When an O atom (bonded to 3 In and 1 Zn; 2.63 Å from the defect) at an O vacancy holding two H (charge 0; as two H on metals; the missing O was bonded to 3 In and 1 Zn; nearest metals In at 2.1 Å, In at 2.1 Å, Zn at 2.3 Å, In at 2.5 Å and Zn at 2.9 Å) in amorphous In-Ga-Zn oxide (In:Ga:Zn = 3:1:1) is calculated with r2SCAN (remark: such values missed their lab check; a learned potential made the glass), the quadrupole coupling C_Q of ¹⁷O is 1.31 MHz and the field-gradient asymmetry η is 0.80. When an O atom (bonded to 2 Ga and 1 Zn at 1.87 to 1.98 Å) in amorphous Ga-Zn oxide (Ga:Zn = 5:1) (defect-free, quenched sample 8) is calculated with r2SCAN with semicore states (remark: such values missed their lab check; a learned potential made the glass), the quadrupole coupling C_Q of ¹⁷O is -2.83 MHz. We ran r2SCAN on an O atom (neighbours Ga at 1.86 Å (which has 4 O), Ga at 1.89 Å (4 O), In at 2.17 Å (7 O); 3.36 Å from the defect) at an O vacancy (charge +2; the missing O was bonded to 1 Ga and 2 Zn; nearest metals Zn at 2.3 Å, Zn at 2.4 Å, Zn at 2.9 Å, Ga at 3.0 Å and Ga at 3.1 Å) in a-InGaZnO (In:Ga:Zn = 1:3:6) (remark: such values missed their lab check; a learned potential made the glass; includes a lasting rearrangement of the glass) and found that its quadrupole coupling C_Q of ¹⁷O is 4.54 MHz and its field-gradient asymmetry η is 0.60. When an O atom (bonded to 2 In, 1 Ga and 1 Zn at 1.86 to 2.27 Å) in a-InGaZnO (In:Ga:Zn = 3:2:1) (defect-free, quenched sample 8) is calculated with LAK on r2SCAN geometries (remark: such values missed their lab check; a learned potential made the glass; the sign means little, as η is near 1), the quadrupole coupling C_Q of ¹⁷O is -1.94 MHz. When an O atom (bonded to 3 In; 3.87 Å from the defect) at an O vacancy with one H 3.5 Å away (charge -1; as H on metal; the missing O was bonded to 1 In, 1 Ga and 1 Zn; the metals nearest to the vacant site are Zn at 1.7 Å, In at 1.9 Å, In at 2.4 Å, Zn at 3.3 Å and In at 3.4 Å) in a-InGaZnO (In:Ga:Zn = 2:1:2) is calculated with HSE06 on r2SCAN geometries (remark: such values missed their lab check; a learned potential made the glass; it may ionize in a larger cell; metals trap two of the electrons, and in HSE06 such forms are almost never as stable as charge +1), the quadrupole coupling C_Q of ¹⁷O is -2.82 MHz. We ran HSE06 on r2SCAN geometries on an O atom (bonded to 2 In and 1 Zn; 3.46 Å from the defect) at an O vacancy holding two H (charge +2; as one H on metal and a hydroxyl; the missing O was bonded to 3 In and 1 Zn; nearest metals Zn at 1.7 Å, In at 2.0 Å, In at 2.6 Å, In at 3.0 Å and In at 3.6 Å) in a-InZnO (In:Zn = 1:3) (remark: such values missed their lab check; a learned potential made the glass) and found that its quadrupole coupling C_Q of ¹⁷O is 4.91 MHz. We ran r2SCAN on an O atom (bonded to 3 In and 1 Zn; 3.31 Å from the defect) at an O vacancy holding one H (charge -1; as H on metal; the missing O was bonded to 3 In; nearest metals In at 1.9 Å, In at 2.0 Å, In at 2.7 Å, Zn at 3.0 Å and Zn at 3.1 Å) in a-InZnO (In:Zn = 2:1) (remark: such values missed their lab check; a learned potential made the glass; it may ionize in a larger cell; metals trap two of the electrons, and in HSE06 such forms are almost never as stable as charge +1) and found that its quadrupole coupling C_Q of ¹⁷O is 3.12 MHz and its field-gradient asymmetry η is 0.51. We ran r2SCAN on an O atom (bonded to 2 Ga; 3.98 Å from the defect) at an O vacancy with one H 3.0 Å away (charge -1; as H on metal; the missing O was bonded to 3 Ga; the metals nearest to the vacant site are Ga at 1.5 Å, Ga at 1.8 Å, Ga at 2.3 Å, Ga at 3.2 Å and Ga at 3.5 Å) in Ga₂O₃ with an amorphous structure (remark: such values missed their lab check; a learned potential made the glass; metals trap two of the electrons) and found that its quadrupole coupling C_Q of ¹⁷O is -6.64 MHz and its field-gradient asymmetry η is 0.34. We ran LAK on r2SCAN geometries on an O atom (bonded to 1 In, 1 Ga and 2 Zn; 2.99 Å from the defect) at interstitial H (charge -1; as H on metal; nearest metals Ga at 1.6 Å, Zn at 2.7 Å, Ga at 3.1 Å, Ga at 3.2 Å and Zn at 3.3 Å) in a-InGaZnO (In:Ga:Zn = 1:4:1) (remark: such values missed their lab check; a learned potential made the glass; usually not the lowest form at this charge; the sign means little, as η is near 1) and found that its quadrupole coupling C_Q of ¹⁷O is -1.62 MHz. We ran r2SCAN with semicore states on an O atom (bonded to 4 In at 2.08 to 2.51 Å) in In₂O₃ with an amorphous structure (defect-free, quenched sample 6) (remark: such values missed their lab check; a learned potential made the glass) and found that its quadrupole coupling C_Q of ¹⁷O is 2.87 MHz. We ran LAK on r2SCAN geometries on an O atom (bonded to 2 Ga and 1 Zn; 3.47 Å from the defect) at interstitial H (charge +1; as a hydroxyl; nearest metals In at 2.7 Å, In at 2.8 Å, In at 3.0 Å, Ga at 3.2 Å and Ga at 3.3 Å) in InGaZnO₄ in a low-density amorphous state at 5.53 g/cm³ (remark: such values missed their lab check; a learned potential made the glass; includes a lasting rearrangement of the glass) and found that its quadrupole coupling C_Q of ¹⁷O is 5.09 MHz. When an O atom (bonded to 3 In and 1 Zn; 3.94 Å from the defect) at an O vacancy (charge 0; the missing O was bonded to 3 In; nearest metals In at 1.6 Å, In at 1.9 Å, In at 2.1 Å, In at 3.6 Å and In at 3.6 Å) in a-InZnO (In:Zn = 5:1) is calculated with r2SCAN (remark: such values missed their lab check; a learned potential made the glass), the quadrupole coupling C_Q of ¹⁷O is 3.92 MHz and the field-gradient asymmetry η is 0.27. When an O atom (bonded to 3 In and 1 Zn at 2.01 to 2.18 Å) in a-InGaZnO (In:Ga:Zn = 10:1:1) (defect-free, quenched sample 7) is calculated with LAK on r2SCAN geometries (remark: such values missed their lab check; a learned potential made the glass; the sign means little, as η is near 1), the quadrupole coupling C_Q of ¹⁷O is 2.47 MHz. We ran r2SCAN with semicore states on an O atom (bonded to 3 Ga at 1.86 to 2.18 Å) in a-InGaO (In:Ga = 1:5) (defect-free, quenched sample 3) (remark: such values missed their lab check; a learned potential made the glass) and found that its quadrupole coupling C_Q of ¹⁷O is 5.69 MHz. When an O atom (bonded to 3 Ga; 3.94 Å from the defect) at interstitial H (charge -1; as H on metal; nearest metals In at 1.9 Å, In at 2.0 Å, Ga at 2.7 Å, In at 3.1 Å and Zn at 3.2 Å) in a-InGaZnO (In:Ga:Zn = 2:3:1) is calculated with r2SCAN (remark: such values missed their lab check; a learned potential made the glass; usually not the lowest form at this charge; includes a lasting rearrangement of the glass), the quadrupole coupling C_Q of ¹⁷O is 5.19 MHz and the field-gradient asymmetry η is 0.36. We ran r2SCAN on an O atom (bonded to 1 Ga and 2 Zn; 3.73 Å from the defect) at interstitial H (charge -1; as a hydroxyl; nearest metals Zn at 2.4 Å, Zn at 2.4 Å, Zn at 2.4 Å, Zn at 2.7 Å and Ga at 2.9 Å) in a-GaZnO (Ga:Zn = 1:2) (remark: such values missed their lab check; a learned potential made the glass; it may ionize in a larger cell; metals trap two of the electrons, and in HSE06 such forms are almost never as stable as charge +1; includes a lasting rearrangement of the glass) and found that its quadrupole coupling C_Q of ¹⁷O is -4.43 MHz and its field-gradient asymmetry η is 0.88. We ran r2SCAN on an O atom (bonded to 3 Ga; 2.53 Å from the defect) at an O vacancy holding two H (charge 0; as two H on metals; the missing O was bonded to 3 Ga; nearest metals Ga at 1.8 Å, Ga at 2.1 Å, Ga at 2.2 Å, Zn at 3.4 Å and Ga at 3.5 Å) in a-GaZnO (Ga:Zn = 2:1) (remark: such values missed their lab check; a learned potential made the glass) and found that its quadrupole coupling C_Q of ¹⁷O is 5.61 MHz and its field-gradient asymmetry η is 0.34. When an O atom (bonded to 3 In and 1 Zn; 3.11 Å from the defect) at interstitial H (charge -1; as H on metal; nearest metals In at 1.9 Å, In at 2.0 Å, In at 2.6 Å, In at 3.2 Å and In at 3.5 Å) in a-InZnO (In:Zn = 1:1) is calculated with HSE06 on r2SCAN geometries (remark: such values missed their lab check; a learned potential made the glass; usually not the lowest form at this charge), the quadrupole coupling C_Q of ¹⁷O is -3.05 MHz. We ran HSE06 on r2SCAN geometries on an O atom (bonded to 2 In and 2 Zn; 3.46 Å from the defect) at an O vacancy (charge +2; the missing O was bonded to 2 In and 1 Ga; nearest metals In at 1.4 Å, In at 2.5 Å, Zn at 2.9 Å, Ga at 3.0 Å and Zn at 3.3 Å) in a-InGaZnO (In:Ga:Zn = 5:1:3) (remark: such values missed their lab check; a learned potential made the glass; includes a lasting rearrangement of the glass) and found that its quadrupole coupling C_Q of ¹⁷O is -2.92 MHz. We ran r2SCAN with semicore states on an O atom (bonded to 1 In and 2 Ga at 1.85 to 2.18 Å) in a-InGaO (In:Ga = 2:1) (defect-free, quenched sample 8) (remark: such values missed their lab check; a learned potential made the glass) and found that its quadrupole coupling C_Q of ¹⁷O is 6.93 MHz. When an O atom (bonded to 2 In and 2 Zn; to 3 In and 1 Zn without the defect; 2.53 Å from the defect) at an O vacancy with one H 3.3 Å away (charge -1; as H on metal; the missing O was bonded to 3 In and 1 Zn; the metals nearest to the vacant site are In at 1.7 Å, In at 2.1 Å, In at 2.5 Å, In at 2.7 Å and Zn at 3.7 Å) in a-InGaZnO (In:Ga:Zn = 3:1:2) is calculated with r2SCAN (remark: such values missed their lab check; a learned potential made the glass; it may ionize in a larger cell; metals trap two of the electrons, and in HSE06 such forms are almost never as stable as charge +1), the quadrupole coupling C_Q of ¹⁷O is 2.76 MHz and the field-gradient asymmetry η is 0.11. We ran LAK on r2SCAN geometries on an O atom (bonded to 1 In, 1 Ga and 1 Zn; 2.49 Å from the defect) at an O vacancy with one H 2.1 Å away (charge -1; as H on metal; the missing O was bonded to 2 In and 1 Ga; the metals nearest to the vacant site are Ga at 1.5 Å, In at 1.7 Å, In at 2.3 Å, Ga at 3.8 Å and In at 3.9 Å) in amorphous In-Ga-Zn oxide (In:Ga:Zn = 2:1:1) (remark: such values missed their lab check; a learned potential made the glass; metals trap two of the electrons, and in HSE06 such forms are almost never as stable as charge +1) and found that its quadrupole coupling C_Q of ¹⁷O is 5.62 MHz. We ran r2SCAN with semicore states on an O atom (bonded to 4 Zn at 1.89 to 2.04 Å) in a-GaZnO (Ga:Zn = 1:5) (defect-free, quenched sample 4) (remark: such values missed their lab check; a learned potential made the glass) and found that its quadrupole coupling C_Q of ¹⁷O is 1.99 MHz. When an O atom (bonded to 2 Ga and 2 Zn at 1.89 to 2.22 Å) in amorphous Ga-Zn oxide (Ga:Zn = 1:1) (defect-free, quenched sample 8) is calculated with LAK on r2SCAN geometries (remark: such values missed their lab check; a learned potential made the glass), the quadrupole coupling C_Q of ¹⁷O is 2.77 MHz.